DFT results

Mg6Ga3SiGe2 (No. 5); DFT-HSE06; calculated electronic band gap: 0.00 eV